monoclinic F7GeLa (space group P21/c, #14) / hybrid DFT (HSE06) / calculated E_gap 8.88 eV